Simulation summary

| crystal | case | method | remark | result |
|---|---|---|---|---|
| gaseous Sn(NEtMe)2 | name: bis(ethylmethylamido)tin | r2SCAN-D4//ωB97X-D3(BJ) | not checked against measurements | IP_vert 6.97 eV; first adiabatic ionization energy 6.79 eV; EA_vert 0.18 eV; adiabatic electron affinity EA_ad 0.55 eV; VDE of the anion 0.78 eV |
| gaseous SnCl2(thf) | name: dichloro(tetrahydrofuran)tin | B2GP-PLYP-D3(BJ)//ωB97X-D3(BJ) | not checked against measurements | IP_vert 9.10 eV; first adiabatic ionization energy 8.55 eV; adiabatic EA with the anion optimized to a complex of weakly interacting fragments 0.97 eV; vertical electron detachment energy of the weakly bound anionic fragment complex 1.91 eV |